DFT results

compound	space group	system	method	remark	result
the reaction Rh(acac)3(g) + 5 AlH(CH3)2(g) → RhAl(s) + 4 AlH2(CH3)(g) + 3 CH2CCHCCH(g) + 3 HCHO(g) + 3 CO(g) + 9 H2(g)	-	acac: acetylacetonate	optB88-vdW//rev-vdW-DF2	this method missed its lab check, putting depositions too far uphill	reaction energy from total electronic energies 21.68 eV; free energy of reaction, ΔG_r, at 200 °C and a partial pressure of 1 bar for each gas 8.10 eV; free energy of reaction, ΔG_r, at 300 °C and a partial pressure of 1 bar for each gas 5.83 eV; free energy of reaction, ΔG_r, at 400 °C and a partial pressure of 1 bar for each gas 3.57 eV
H-terminated Ge(001)-(2×1)	-	reaction Si2H6(g) + H* → SiH3* + SiH4(g) (exchange with a surface group; the two bonds swap partners) at a surface Ge atom, 2.56 nm² simulation cell	r²SCAN+rVV10	not checked against measurements	adsorption energy prior to reaction, negative for binding -0.37 eV; energy of the separated products relative to the separated reactants -0.42 eV; E_rxn with the gaseous product still adsorbed, relative to the separated reactants -0.61 eV; desorption energy of the gaseous product 0.19 eV
(001)-oriented anatase TiO2/GeO2 superlattice	-	1 + 1 cation planes per period, cell relaxed to zero stress, I-4m2	DD-PBE0 on r²SCAN+rVV10 geometries	not checked against measurements	calculated VBM–CBM gap 4.21 eV
InGaZnO4	P2/m, no. 10	Al_Zn-N_O pair, Ga and Zn ordered in rows, charge +1, spin 1/2, on the O site with 2 Ga and 2 Zn at a mean 2.03 Å, about Cs symmetry, nucleus: O with 2 Ga at 1.92 Å, 1 Zn at 2.03 Å and 1 Al at 2.22 Å, 2.79 Å from the atom with the most spin	r²SCAN on HSE06 geometries	in a test radical the isotropic part was over 25% off the all-electron value	isotropic ¹⁷O hyperfine constant A_iso -16.3 MHz; ¹⁷O dipolar hyperfine coupling T (A∥ = a_iso + 2T) -4.79 MHz
the reaction AlH2(MeCp)* → AlH2* + (MeCp)* on Al/Sc-terminated Al3Sc(111)	-	-	rev-vdW-DF2	this method puts whole depositions too far uphill	reaction energy with each species adsorbed separately -0.92 eV
gaseous RuCpEt⁻	-	anion of: (cyclopentadienyl)(ethyl)ruthenium	ωB97M-V//ωB97X-D3(BJ)	-	multiplicity of the most stable spin state 2
ZrO2 in the polar orthorhombic Pca2_1 structure with La replacing 3.12% and Al replacing 3.12% of the cations, charge-balanced by vacancies on 1.56% of the O sites	-	zero stress, one Zr30LaAlO63 SQS supercell, coherent switching path through the t-phase	r²SCAN+rVV10	-	mean displacement of the anion sublattice relative to the cation sublattice 0.516 angstrom; path-averaged effective charge of an anion -1.98 e
the aqueous cleavage of the Si-N bond of Si(NHSiH3)(OH)2-NHSiH3 (a cluster model of silicon nitride) by water (helped by H3PO4)	-	3 further explicit waters, etchant at 1 mol/L, associative path	r²SCAN-D4/SMD//B3LYP-D4	this method missed its lab check; ωB97M-V's Si-N barriers are far below those from measured etch rates	activation free energy at 25 °C (largest rise from the reactants or any earlier minimum, on or off the pathway) 49.8 kJ mol⁻¹; common logarithm of the transition-state theory (TST) rate per bond per second in 1 molar etchant at 25 °C 4.1
gas-phase reaction InF3(C2H4) → InF3 + C2H4	-	-	PBE0-D3(BJ)	-	d_reactant(In-C), leaving ligand 2.644 angstrom; Wiberg-Mayer bond order to the leaving group (total) 0.31; Bader charge of the leaving ligand in the reactant 0.16 e; ΔE_elec for dissociation into unrelaxed fragments 89 kJ mol⁻¹
amorphous In-Ga-Zn oxide (In:Ga:Zn = 1:2:1)	-	Zn atom (neighbours O at 1.84, 1.91 and 1.99 Å; nearest metal Ga at 2.73 Å; 2.0 Å from the defect) at an O vacancy (charge +1; the missing O was bonded to 1 In, 1 Ga and 1 Zn; nearest metals In at 1.9 Å, Zn at 2.0 Å, Ga at 2.6 Å, Ga at 3.7 Å and Ga at 3.9 Å)	HSE06 on r²SCAN geometries	a learned potential made the glass; this form is never the stable one in HSE06	atomic s spin population ρ_s in the PAW sphere -0.003 electrons; atomic p spin population (PAW sphere) 0.009 electrons; d-orbital spin population in the atom's PAW sphere 0.023 electrons
amorphous SiO2 with 4.1 OH per nm²	-	reaction OH* + Hacac → acac* + H2O (Hacac = acetylacetone (enol)), 1.45 nm² cell, gas at 10 Pa	transition-state theory on optB88-vdW//r²SCAN+rVV10	not checked against measurements; one patch of a glass that a learned potential made; the slab has a lower form	Arrhenius activation energy for product desorption into the gas phase at 250 °C 0.33 eV; common logarithm of k_des in s⁻¹ for the volatile product at 250 °C 12.8
an isolated pair of neutral Si and P atoms	-	lowest electronic state found, relative to the separate atoms	scalar-relativistic MP2	not checked against measurements	pair potential V(r) at r = 0.9 Å 83.41 eV; pair potential V(r) at r = 1 Å 56.56 eV; pair potential V(r) at r = 1.1 Å 37.97 eV; pair potential V(r) at r = 1.2 Å 24.41 eV; pair potential V(r) at r = 1.3 Å 14.54 eV; pair potential V(r) at r = 1.4 Å 7.591 eV